Calculations on Hf on Zr's site next to interstitial O in monoclinic ZrO2 (P21/c) (charge +1, spin 1/2, about C1 symmetry, nucleus: Zr with 8 O at 2.10 to 2.30 Å, 2.19 Å from the atom with the most spin) with HSE (remark: this charge is never the stable one; the sign means little, as η is near 1) yield an e²qQ/h (⁹¹Zr) of 33.5 MHz and an EFG asymmetry parameter η of 0.92.